{"formula": "cubic TiPbO3", "sg": "Pm-3m", "xc": "LDA", "hole effective mass mh* harmonically averaged over directions [m0]": 0.435}